DFT results

Compound & System & Theory & Remark & Result \\
\hline
hydroxylated monoclinic HfO2(-111), with 2.3 terminal OH and 2.3 bridging OH per nm² & surface O atom (bonded to H and Hf, and to Ga of the adsorbate; 0.1 Å above the adsorbate-free surface's top heavy atom) beside the adsorbed product of the step O-H* + GaEt3 → O-GaEt2* + C2H6, coverage 0.76 per nm² & r²SCAN on r²SCAN+rVV10 geometries & the product may have lower forms & Bader atomic charge q(O) in the electronic ground state -1.32 e; net Bader charge of the core-ionized oxygen atom, core-hole charge included -0.83 e \\
hydroxylated α-cristobalite SiO$_{2}$(101) (single silanols, 4.9 OH/nm²) & O atom (in C12H21O5Ti; bonded to 2 O) of the adsorbed product of the step O-Ti(C5Me5)(OMe)2* + O3 → O-Ti(OMe)2(C5Me5O3)* (earlier: Ti(C5Me5)(OMe)3 binds at O-H and loses OMe as MeOH), surface concentration Γ = 0.61 nm⁻² & r²SCAN on r²SCAN+rVV10 geometries & the product may have lower forms; less sure, as electrons probably drifted into a level that the hole pulls down & net Bader charge of the core-ionized oxygen atom, core-hole charge included 0.03 e; increase in the adsorbate's Bader electron population with the core hole (an overestimate of the charge transfer) 0.09 \\